DFT results

lithium-doped ZnSe with a dopant concentration of 10^16 cm⁻³, annealed at 500 °C after growth at 825 °C, an anion share of 1 and a hydrogen partial pressure of 10^−1 bar; our DFT code (r2SCAN); log10 of the holes per cm³: 17.55; log10 of the solubility per cm³: 20.22; supersaturation: -1.34 eV
magnesium-doped GaAs with a dopant concentration of 10^18.1 cm⁻³, annealed at 600 °C after growth at 800 °C, an anion share of 0.4 and a hydrogen partial pressure of 10^−4 bar; our DFT code (r2SCAN); log10 of the holes per cm³: 18.07; supersaturation: -0.508 eV
GaSe, doped with 10^17.5 cm⁻³ Mg, grown at 900 °C with anion share 1; our DFT code (r2SCAN); log10 of the holes per cm³: 16.99; log10 of the compensating charge per cm³: 14.23; supersaturation: 0.127 eV
GaAs with 50% GaSb, doped with 10^18.43 cm⁻³ Cd, grown at 500 °C with anion share 0.3; HSE (33% exact exchange) defect energies with PBEsol corrections in mass action; log10 of the holes per cm³: 18.35
GaAs, doped with 10^18 cm⁻³ Be, grown at 600 °C with anion share 0.7; VASP (PBEsol with hybrid band edges); log10 of the holes per cm³: 17.96; log10 of the compensating charge per cm³: 14.36; log10 of the solubility per cm³: 19.83; supersaturation: -0.647 eV
cubic BN doped with beryllium to a concentration of 10^18.5 cm⁻³ and grown at 1600 °C, anion share 1 and a hydrogen pressure of 10^0 bar; our DFT code (r2SCAN) (remark: hydrogen from H2 or its compound with the anion, whichever gives it the lower chemical potential); log10 of the holes per cm³: 17.82; log10 of the solubility per cm³: 19.64; supersaturation: -0.835 eV
beryllium-doped GaSb containing 40 mol% AlSb, with a dopant concentration of 10^17.3 cm⁻³, after growth in 10^−3 bar of hydrogen at 400 °C and anion share 0.65 followed by annealing at 350 °C; VASP (PBEsol with hybrid band edges); log10 of the holes per cm³: 17.26; supersaturation: -0.388 eV
ZnTe, doped with 10^17.65 cm⁻³ P, grown at 450 °C with anion share 0.31; VASP (PBEsol); log10 of the holes per cm³: 17.56; acceptor level: 0.0447 eV; supersaturation: -0.479 eV
MoSe2 grown at 1100 °C (anion share 0.7) with Ta at a doping level of 10^20.55 cm⁻³; our DFT code (r2SCAN); log10 of the holes per cm³: 20.55; log10 of the solubility per cm³: 20.98; supersaturation: -0.289 eV
silicon containing 10^17.3 Ga atoms/cm³ and 10^16 P atoms/cm³, heat-treated at 600 °C following growth in a 10^−4 bar hydrogen ambient at 1100 °C; VASP (PBEsol); log10 of the holes per cm³: 17.24; acceptor level: 0.0362 eV; log10 of the solubility per cm³: 20.22; supersaturation: -1.04 eV
aluminum-doped germanium grown at 800 °C with a dopant concentration of 10^19.7 cm⁻³; VASP (PBEsol with hybrid band edges); log10 of the holes per cm³: 19.70; log10 of the solubility per cm³: 20.35; supersaturation: -0.359 eV
solid solution of 1% ZnSe in ZnTe, doped to 10^19.85 cm⁻³ with P and to 10^19.3 cm⁻³ with Cl (growth at 1000 °C, anion share 0.22); VASP (PBEsol); log10 of the holes per cm³: 19.71; acceptor level: 0.0453 eV; log10 of the solubility per cm³: 20.36; supersaturation: 0.171 eV